Within PBEsol, Zn7S4Se3 (space group R3m) is found to have a K0 of 72 GPa.

CdSiSb2 (space group I-42d) was studied in r2SCAN, where its K0 equals 51 GPa.

FeCo2Pt (space group P4/mmm) was studied in PBEsol, where its K0 equals 227 GPa.

Within MACE-MPA-0 (machine-learned potential), Ti8Al2CN5 (space group P-3m1) is found to have a K0 of 206 GPa.

Within PET-MAD-S 1.6 (machine-learned potential), YAgSi (space group Pnma) is found to have a K0 of 91 GPa.

RbKNaSb (space group F-43m) was studied in PET-OMat-S (machine-learned potential), where its K0 equals 15 GPa.

GaAlNSb (space group Cc) was studied in PBEsol, where its K0 equals 99 GPa.

CaCu2Si (space group R-3m) was studied in PET-OMat-S (machine-learned potential), where its K0 equals 71 GPa.

Within HSE06, Ta4Cr3WN4 (space group I4mm) is found to have a K0 of 336 GPa.

LaYP2 (space group R-3m) was studied in MACE-MPA-0 (machine-learned potential), where its K0 equals 77 GPa.

Mn3Ga2Al (space group Cmmm) was studied in PET-OMat-S (machine-learned potential), where its K0 equals 115 GPa.

Within PET-OMat-S (machine-learned potential), FeCoPt4Ni4 (space group P4mm) is found to have a K0 of 194 GPa.

IrCoPtAl (space group P4mm) was studied in PBEsol, where its K0 equals 242 GPa.

Within PBEsol, Zr5C4N (space group Immm) is found to have a K0 of 244 GPa.

Within MACE-MPA-0 (machine-learned potential), Sr2La4Sn3O2 (space group I4/mmm) is found to have a K0 of 48 GPa.

CaHgBr2 (space group R-3m) was studied in PET-OMat-S (machine-learned potential) (remark: doubtful: it relaxed to a cell whose proportions differ from the given one's by over 8%), where its K0 equals 5 GPa.